First-principles data

1. vacuum-separated HfO2 (111) slab containing 5 cation planes and constructed from the nonpolar orthorhombic structure (space group Pbcn), Miller indices referred to a 4.9 × 5.7 × 5.2 Å cell, under -1.5% biaxial strain, clean surfaces: r²SCAN+rVV10 (remark: not checked against measurements; the film left that phase as it relaxed, and what it became depends on the search) mean bond length of O bound to 2 cations (at the surface) 1.98 Å, mean Bader charge of O bound to 2 cations (at the surface) -1.26 e, mean bond length of O bound to 3 cations (at the surface) 2.13 Å, mean Bader charge of O bound to 3 cations (at the surface) -1.32 e, mean bond length of O bound to 4 cations (at the surface) 2.19 Å, mean Bader charge of O bound to 4 cations (at the surface) -1.34 e